First-principles data

Task: estimate the r²SCAN result for a neutral In vacancy in Mg5Rh4In [P4/mmm] (40-atom cell).
Answer: mean outward NN displacement Δr around the defect -0.033 angstrom and largest host-atom relaxation distance 0.049 angstrom

Task: estimate the r²SCAN result for a neutral vacancy on the silicon sublattice (VSi) in Sr2RuCoSi2 [P-4m2] (supercell of 24 atoms).
Answer: mean outward NN displacement Δr around the defect -0.046 angstrom and largest host-atom relaxation distance 0.170 angstrom

Q: What does r²SCAN give for a neutral Ni vacancy (8-fold site) in Ni2Zn3Sn2 [P63/mmc] (42-atom cell)?
A: The mean outward NN displacement Δr around the defect is -0.033 angstrom and the largest host-atom relaxation distance is 0.036 angstrom.

Q: What does r²SCAN give for a neutral Co-on-Cu antisite in Co7Cu [Fm-3m] (32-atom cell)?
A: The mean outward NN displacement Δr around the defect is -0.015 angstrom and the largest host-atom relaxation distance is 0.015 angstrom.

Task: estimate the r²SCAN result for a neutral Pd vacancy (next to 4 Pd and 8 Pt) in IrPt4Pd3 [C2/m] (32-atom cell).
Answer: mean outward NN displacement Δr around the defect -0.052 angstrom and largest host-atom relaxation distance 0.102 angstrom

Task: estimate the r²SCAN result for a neutral yttrium-on-indium antisite defect (YIn) (site 2 of 3) in Y6In5Ga [C2/m] (supercell of 36 atoms).
Answer: mean outward NN displacement Δr around the defect -0.019 angstrom and largest host-atom relaxation distance 0.296 angstrom

Q: What does r²SCAN give for a neutral vacancy on the arsenic sublattice (VAs) (site 2 of 3) in In4Ga2As5Sb [P2] (supercell of 24 atoms)?
A: The mean outward NN displacement Δr around the defect is -0.182 angstrom and the largest host-atom relaxation distance is 0.819 angstrom.

Task: estimate the r²SCAN result for a neutral aluminum-on-arsenic antisite defect (AlAs) in ordered Ga0.75Al0.25P0.5As0.5 [Cmm2] (supercell of 32 atoms).
Answer: mean outward NN displacement Δr around the defect 0.048 angstrom and largest host-atom relaxation distance 0.132 angstrom

Q: What does r²SCAN give for a neutral chromium-on-indium antisite defect (CrIn) (6-fold site) in CrIn2Se4 [Imma] (supercell of 28 atoms)?
A: The mean outward NN displacement Δr around the defect is -0.138 angstrom and the largest host-atom relaxation distance is 0.154 angstrom.

Task: estimate the r²SCAN result for a neutral Si vacancy in Ti5Si3O [P63/mcm] (36-atom cell).
Answer: mean outward NN displacement Δr around the defect -0.018 angstrom and largest host-atom relaxation distance 0.117 angstrom

Q: What does r²SCAN give for a neutral silver-on-indium antisite defect (AgIn) (next to 3 Ag, 3 Au, 3 In and 2 Ni) in NiAuAgIn2 [P3m1] (supercell of 30 atoms)?
A: The mean outward NN displacement Δr around the defect is -0.019 angstrom and the largest host-atom relaxation distance is 0.149 angstrom.

Task: estimate the r2SCAN+D3(BJ) result for a neutral vacancy on the tellurium sublattice (VTe) (site 1 of 3) in SbGaTe3 [P-1] (supercell of 30 atoms).
Answer: mean outward NN displacement Δr around the defect 0.166 angstrom and largest host-atom relaxation distance 1.605 angstrom

Q: What does r²SCAN give for a neutral manganese-on-arsenic antisite defect (MnAs) (site 2 of 2) in MnHfAs2O8 [I-4m2] (supercell of 36 atoms) (remark: not the ground state)?
A: The mean outward NN displacement Δr around the defect is 0.016 angstrom and the largest host-atom relaxation distance is 0.035 angstrom.

Q: What does PBEsol give for a neutral Ta vacancy in Ta2Rh3Ni3 [Pmmm] (32-atom cell)?
A: The mean outward NN displacement Δr around the defect is -0.023 angstrom and the largest host-atom relaxation distance is 0.062 angstrom.

Q: What does r²SCAN give for a neutral Pt-on-Ta antisite (next to 6 Pt, 2 Rh and 4 Ta) in Ta6RhPt5 [Immm] (36-atom cell)?
A: The mean outward NN displacement Δr around the defect is -0.007 angstrom and the largest host-atom relaxation distance is 0.045 angstrom.

Q: What does r²SCAN give for a neutral Hg vacancy in NaBaHgSb [F-43m] (32-atom cell)?
A: The mean outward NN displacement Δr around the defect is 0.003 angstrom and the largest host-atom relaxation distance is 0.032 angstrom.

Q: What does r²SCAN give for a neutral vacancy on the lutetium sublattice (VLu) in Lu2ScAlO6 [C2/m] (supercell of 40 atoms)?
A: The mean outward NN displacement Δr around the defect is 0.239 angstrom and the largest host-atom relaxation distance is 0.321 angstrom.

Q: What does r²SCAN give for a neutral yttrium-on-thallium antisite defect (YTl) (site 1 of 2) in AcYTl2Se4 [P2/m] (supercell of 32 atoms)?
A: The mean outward NN displacement Δr around the defect is -0.275 angstrom and the largest host-atom relaxation distance is 0.325 angstrom.

Task: estimate the r²SCAN result for a neutral vacancy on the nitrogen sublattice (VN) (site 3 of 5) in ordered In0.2Ga0.6Al0.2N [R3m] (supercell of 40 atoms).
Answer: mean outward NN displacement Δr around the defect -0.046 angstrom and largest host-atom relaxation distance 0.134 angstrom

Task: estimate the r²SCAN result for a neutral silicon-on-iridium antisite defect (SiIr) (site 1 of 3) in Ca2TaIr4Si3 [P-4m2] (supercell of 30 atoms).
Answer: mean outward NN displacement Δr around the defect 0.049 angstrom and largest host-atom relaxation distance 0.068 angstrom

Q: What does r²SCAN give for a neutral Si vacancy in SrCaSi [F-43m] (24-atom cell)?
A: The mean outward NN displacement Δr around the defect is 0.178 angstrom and the largest host-atom relaxation distance is 0.517 angstrom.

Task: estimate the r2SCAN+D3(BJ) result for a neutral vacancy on the chlorine sublattice (VCl) in ordered AlTeCl0.5I0.5 [Cm] (supercell of 36 atoms).
Answer: mean outward NN displacement Δr around the defect -0.062 angstrom and largest host-atom relaxation distance 0.312 angstrom

Task: estimate the HSE06 result for a neutral vacancy on the calcium sublattice (VCa) (site 2 of 2) in CaGeO3 [C2/c] (supercell of 40 atoms).
Answer: mean outward NN displacement Δr around the defect 0.215 angstrom and largest host-atom relaxation distance 0.369 angstrom

Task: estimate the r²SCAN result for a neutral Ti vacancy in Sr3Ti2AlO9 [P-3m1] (45-atom cell).
Answer: mean outward NN displacement Δr around the defect 0.150 angstrom and largest host-atom relaxation distance 0.197 angstrom